crystal, space group, system, functional, remark, surface formation energy [J m⁻²], observed
MoReS2Te2(110) surface, Imm2, 10.0 Å thick film, r2SCAN+rVV10, doubtful: it includes the strain energy of another functional's geometry, 0.7, -
low cristobalite (silica), -, "(001)-oriented surface, 5.2 Å thick film", LDA, -, 2.3, "SiO2 (amorphous): mean surface energy = 0.259 J/m² (296 K, surface in air, HF solution calorimetry)"
D1a WNi4(110) surface, -, 8.0 Å thick film, SevenNet-0 (machine-learned potential), -, 2.3, -
B2 CoFe(110) surface, Pm-3m, 16.1 Å thick film, MACE-MPA-0 (machine-learned potential), -, 2.4, -
TiSe, Pnma, "(001) surface, 6.2 Å film", LDA, doubtful: it includes the strain energy of another functional's geometry, 1.1, -
hexagonal close-packed palladium(0001) surface, -, 18.5 Å thick film, PBEsol, doubtful: it includes the strain energy of another functional's geometry, 1.6, "Pd (fcc, Fm-3m): mean surface energy = 2.1 J/m²"
ordered Ta0.5Nb0.5C(11-20) surface, P-6m2, 9.2 Å thick film, PET-OMAD-S (machine-learned potential), -, 2.3, -
In2Al2S5O, C2, "(100) surface, 4.5 Å film", r²SCAN, -, 0.5, -
wurtzite copper(I) chloride(10-10) surface, P6_3mc, 13.2 Å thick film, PBEsol, doubtful: it includes the strain energy of another functional's geometry, 0.0, -
delta-AuSn, P63/mmc, "(10-10) surface, 18.8 Å film", r²SCAN, -, 0.6, -
NaHFCl, R3m, "(11-20) surface, 10.2 Å film", r²SCAN, -, 0.1, -
NbW2, P-3m1, "(10-10) surface, 11.7 Å film", PET-OMat-S (machine-learned potential), -, 3.3, -
Ni2AlSb(100) surface, Pmn2_1, 5.8 Å thick film, PBE, -, 1.2, -
bcc niobium(110) surface, -, 13.8 Å thick film, PBE, doubtful: it includes the strain energy of another functional's geometry, 2.1, "Nb (Im-3m): mean surface energy = 2.1 J/m² (high temperature, near melting point)"
wurtzite AlN, P63mc, "(10-10) surface, 8.1 Å film", MEAM (force field), -, 1.6, -
CaCd2As2(11-20) surface, P-3m1, 4.4 Å thick film, WC, doubtful: it includes the strain energy of another functional's geometry, 0.7, -
silver indium telluride (AgInTe2), R3m, "(11-20)-oriented surface, 4.6 Å thick film", PW91, doubtful: it includes the strain energy of another functional's geometry, 0.1, -
rock-salt SnAs, Fm-3m, "(001) surface, 14.3 Å film", PBEsol, doubtful, 0.5, -
TiMo2RuN2(100) surface, Imm2, 6.3 Å thick film, PET-MAD-S 1.6 (machine-learned potential), -, 2.0, -
Ni3Sn(100) surface, Pmmn, 6.3 Å thick film, PBEsol, -, 1.7, -
BaAl4(100) surface, I4/mmm, 9.0 Å thick film, PBE, doubtful: it includes the strain energy of another functional's geometry, 0.8, -
TaW2Ge2Si4(010) surface, Cm, 9.2 Å thick film, r²SCAN, doubtful: it includes the strain energy of another functional's geometry, 2.2, -
dicalcium nitride (Ca2N), R-3m, "(11-20)-oriented surface, 5.4 Å thick film", PBE, -, 0.9, -
Ta2WSi6(001) surface, C222, 6.5 Å thick film, PET-OMat-S (machine-learned potential), -, 2.0, -